At the transition-state theory on HSE06-D3(BJ)//r2SCAN+rVV10 level, the reaction Ru(cymene)(chd) → Ru(cymene)* + chd (with further changes of bonds; Ru(cymene)(chd) = (1,3-cyclohexadiene)(p-cymene)ruthenium) on a-SiO2 with a surface OH coverage of 4.1 per nm² (A = 1.45 nm², P = 10 Pa) (remark: r2SCAN+rVV10 missed its lab check on sticking probabilities; a lower path may exist; one patch of a glass that a learned potential made; other bonds change too; the adsorbed product is no minimum; the products lie above the transition state; the saddle may be that of another motion; the slab has a lower form; with estimated vibrations) shows a log10(r_net / s⁻¹) per site at 150 °C, competing reactions neglected of -11.1, a log10(r_net / s⁻¹) per site at 250 °C, competing reactions neglected of -9.3, a log10(r_net / s⁻¹) per site at 350 °C, competing reactions neglected of -8.3 and a log10(r_net / s⁻¹) per site at 450 °C, competing reactions neglected of -7.5.